amorphous In-Ga oxide (In:Ga = 2:1), O atom (of a hydroxyl; neighbours In at 2.15 Å (which has 6 O), In at 2.16 Å (6 O); H at 0.969 Å; 0.97 Å from the defect) at interstitial H (charge +1; as a hydroxyl; nearest metals In at 2.5 Å, In at 2.6 Å, In at 2.8 Å, Ga at 2.9 Å and In at 3.0 Å) / DFT-r2SCAN (remark: not checked against measurements; a learned potential made the glass; includes a lasting rearrangement of the glass; without the cell's charged background, about 0.2 eV higher per unit of positive charge; with the core hole its sign may differ) / initial-state O 1s binding-energy shift (relative to its element's mean in the defect-free film): 0.81 eV / initial-state O 1s binding-energy shift (relative to the same atom without the defect): 0.93 eV
aqueous equilibrium [Mn(H2O)6]²⁺ + C10H12N2O8⁴⁻ ⇌ [Mn(C10H12N2O8)(H2O)]²⁻ + 5 H2O, ligand, in any protonation state: ethylenediaminetetraacetate / ωB97M-V/SMD//B3LYP-D4 with 12 explicit outer waters (remark: this method missed its lab check; the method's mean absolute error on like measurements is 2.5 log units) / log10 of the binding constant at 25 °C: 29.8 / standard Gibbs energy of reaction at 25 °C: -170.3 kJ/mol
gold (111) surface, bare before adsorption, with 20.6 × 10¹⁴ Cl atoms/cm² adsorbed, reaction HCl(g) → Cl(surface) + 1/2 H2(g), 0.87 nm² supercell / RPBE//r2SCAN+rVV10 (remark: r2SCAN+rVV10 missed its lab check; a lower structure may exist; a rebuilt layer, which a real surface needn't reach) / mean reaction energy (from zero up to this coverage): 0.65 eV
carbon-doped oxide (SiCOH) with one CH3 for every three Si (amorphous Si30C10O55H30 model), reaction Si-CH3 + HBr → Si-Br + CH4 of one molecule with one Si-CH3 bond, at one 1.84 Å Si–C linkage selected for a low-energy saddle point, target Si bonded to 3 O and 1 C, leaving C to 3 H and 1 Si, with Si–C–X angles of 111°, 111° and 111° / PBE0-D3(BJ) on r2SCAN+rVV10 geometries (remark: barely checked against measurements; the glass is a bond-switching model; probably about 0.2 eV too low, to judge by coupled cluster on molecules) / transition-state energy (relative to the free gas and the empty glass): 1.37 eV / activation barrier (from the molecule's lowest state beside the bond): 1.78 eV
short-circuited Ru(0001)/Pca2_1-HfO2(111)/Ru(0001) heterostructure, 6 cation planes thick, hcp Ru strained to fit the film, abrupt single-domain model, polarization counted from cubic fluorite, with 1 O added for each outermost cation at its top interface, polarized away from the top interface, at the interface that the polarization points toward / r2SCAN+rVV10 (remark: not checked against measurements) / distance from the film's outermost cations to the electrode's first plane: 2.84 Å / buckling of the electrode's first plane: 0.16 Å / Bader charge of the nearer half of the electrode: -0.53 e/nm² / mean Bader charge of the film's outermost O: -1.27 e / greatest height of the film's O beyond its outermost cations: 0.81 Å
cubic Ta (Im-3m), Ta-site Mo impurity at the mixed dislocation (b = 1/2⟨111⟩, character angle 71°), b = 1/2⟨111⟩, ξ ∥ ⟨111⟩, (110) glide plane, defect repeated periodically every 8.5 Å along the line / RPBE on PBEsol geometries (remark: the same calculation in r2SCAN missed its lab check) / binding energy to the dislocation (positive if they attract): 0.14 eV
c-Si, S-vacancy complex (SSi–VSi), ground-state configuration in each charge state / DFT-HSE06 (remark: the spin is unsure) / relaxation volume (charge 0): -23.3 Å³ / slope of the formation energy with tensile biaxial strain in the (001) plane (charge 0, minimum over orientations): 85 meV/% / slope of the formation energy with tensile biaxial strain in the (001) plane (charge 0, maximum over orientations): 226 meV/% / slope of the formation energy with tensile strain under uniaxial stress along [110] (charge 0, minimum over orientations): 4 meV/% / slope of the formation energy with tensile strain under uniaxial stress along [110] (charge 0, maximum over orientations): 207 meV/%
amorphous gallium zinc oxide with an atomic Ga:Zn ratio of 1:5, O atom (bonded to 4 Zn; 2.94 Å from the defect) at interstitial H (charge -1; as a hydroxyl; nearest metals Zn at 2.3 Å, Zn at 2.3 Å, Ga at 2.4 Å, Zn at 2.4 Å and Zn at 2.6 Å) / DFT-r2SCAN (remark: such values missed their lab check; a learned potential made the glass; it may ionize in a larger cell; metals trap two of the electrons, and in HSE06 such forms are almost never as stable as charge +1) / quadrupole coupling C_Q of ¹⁷O: 2.76 MHz / field-gradient asymmetry η: 0.89
4H-SiC (P63mc), Pd-for-Si substitution (PdSi), 4H polytype, charge -1, spin 3/2, on the hexagonal site of Si, about C3v symmetry, nucleus: C with 3 Si at 1.83 to 1.84 Å and 1 Pd at 2.09 Å, 2.09 Å from the atom with the most spin / DFT-HSE06 / principal ¹³C hyperfine value (smallest in size): 9.80 MHz / principal ¹³C hyperfine value (middle in size): 9.80 MHz / principal ¹³C hyperfine value (largest in size): 33.4 MHz / core-polarization part of the isotropic ¹³C hyperfine coupling: -9.79 MHz
orthorhombic MoN (Pnma), P interstitial (P_i), P kicks out one N and occupies its site, P2 partial pressure of 1 bar, neglecting compound formation / PBEsol on rescaled r2SCAN geometries (remark: not checked against measurements; the defect's cell may have distorted, which slightly raises its energy; the small cell strains the interstitial, raising its energy) / log10 of the solubility in P atoms per host atom (100 °C): -52.7 / log10 of the solubility in P atoms per host atom (400 °C): -31.5 / log10 of the solubility in P atoms per host atom (800 °C): -21.6
oxygen-doped 2H-MoTe2 (P63/mmc) at a doping concentration of 1.6×10²¹ cm⁻³ (6.25% of Te sites), layered bulk, periodic dopants (q = 0), undoped r2SCAN+rVV10 cell, w/o SOC / TASK on r2SCAN+rVV10 geometries (remark: not checked against measurements; other states lie between the host-like edges) / calculated gap between the doped cell's filled and empty bands (at the sampled k-points): 0.292 eV
a-GeS2, reaction Ge-S + NH3 → Ge-NH2 + H-S of one molecule with one Ge-S bond, one bond chosen as representative, 2.23 Å long, coordination 4 S at the attacked Ge and 2 Ge at the leaving S, angle at that S 109° / r2SCAN+rVV10 (remark: a learned potential made the glass; other bonds change too) / zero-point correction to the reaction energy (from the free gas and the empty glass): 0.04 eV